Computed values

| Formula | Space group | Case | experiment | Functional | Remark | Calculated smallest direct gap [eV] |
|---|---|---|---|---|---|---|
| Be<sub>3</sub>CdO<sub>4</sub> | Pm, No. 6 | - | - | GW (G₀W₀@PBE) | - | 3.430 |
| SrAl<sub>2</sub>TiO<sub>6</sub> | P-3m1, No. 164 | - | - | PBE | - | 0.857 |
| beta-GaS | P63/mmc | +1.5% uniaxial strain along [1-100] | unstrained GaS (hexagonal layered, P63/mmc): smallest direct gap 3.1 eV | GLLB-SC | - | 2.668 |
| ordered Cd<sub>0.5</sub>Hg<sub>0.5</sub>S<sub>0.5</sub>Se<sub>0.5</sub> | R3m, No. 160 | - | - | SCAN | doubtful: the gap is so narrow that the bands may be crossed or inverted | 0.047 |
| NaMgAs | P4/nmm, No. 129 | -0.5% uniaxial strain along [100] | - | GW (G₀W₀@PBE) | - | 1.859 |
| LuTaN<sub>2</sub>F<sub>2</sub> | P-4m2, No. 115 | - | - | GW (G₀W₀@PBE) | doubtful | 3.736 |
| HfPtS2Se2 | Pm | +2.25% shear strain between [010] and [100] | - | HSE06@PBE | - | 1.351 |
| Li4TiO4 | Cmcm | +1% uniaxial strain along [001] | - | LDA | - | 4.574 |